Simulation summary

rearranged amorphous Si₃N₄ with F and NH, one impact of a neutral 25 eV Cl atom, 0° incidence, line of flight 1.77 Å from H located 0.7 Å above the top and 1.30 Å from N located at the top, surface temperature 0 K, at the frame of greatest force on the projectile / r2SCAN molecular dynamics (remark: one trajectory, not a mean; a learned potential made the glass) / force on the incident particle 30.0 eV/Å / distance between the projectile and the nearest Si atom 1.61 Å / vertical distance of the projectile below the host's top atom (negative above it) 0.05 Å / E_kin of the projectile 6.80 eV
amorphous SiO2 with 4.1 Si-CH3 per nm², one impact of a neutral 35 eV Ar atom, incident along the normal, on a line that passes 0.98 Å from H 1.2 Å above the top and 1.54 Å from H 1.4 Å above the top, slab at 0 K, at the moment of the greatest force on the projectile / r2SCAN molecular dynamics (remark: one trajectory, not a mean; a learned potential made the glass) / force on the incident particle 12.2 eV/Å / distance between the projectile and the nearest Si atom 1.83 Å / vertical distance of the projectile below the host's top atom (negative above it) 0.26 Å